Ruthenium on the titanium site in rutile (titanium dioxide) (charge +3, spin 1/2, about Cs symmetry, nucleus: Ti with 6 O at 1.88 to 2.14 Å, 3.68 Å from the atom with the most spin, mean of 4 alike) was studied in HSE06 (remark: hardly checked against measurements for such a metal), where its isotropic ⁴⁷Ti hyperfine coupling a equals -1.81 MHz and its axial ⁴⁷Ti hyperfine coupling b (A∥ = a + 2b) equals -0.28 MHz.